First-principles data

| compound | system | theory | remark | result |
|---|---|---|---|---|
| bare Al(111) | ordered monolayer of the carboxylic acid C12H24O3 (R-COOH → RCOO* + ½ H2, R = 11-hydroxyundecyl) | rev-vdW-DF2 | this kind of calculation missed its lab check | SAM packing density with the lowest energy per adsorbate (3.63 vs 4.15 vs 4.84) 3.63 molecules/nm² |
| unfunctionalized RuAl(110) | ordered monolayer of the alcohol C18H38O (R-OH → RO* + ½ H2, R = octadecyl) | optB88-vdW on rev-vdW-DF2 geometries | this kind of calculation missed its lab check; r2SCAN+rVV10's magnetism here may be an artefact | SAM packing density with the lowest energy per adsorbate (3.19 vs 3.99 vs 5.32) 3.99 molecules/nm² |